Formula, Space group, Functional, Remark, Energy of mixing from RbNiCl3 and CsNiCl3 in the P63/mmc structure [meV/atom]
hexagonal CsRbNi2Cl6 (cesium rubidium nickel chloride), "P-6m2, hexagonal", PBE+U, doubtful: it includes the strain energy of another functional's geometry, 1.859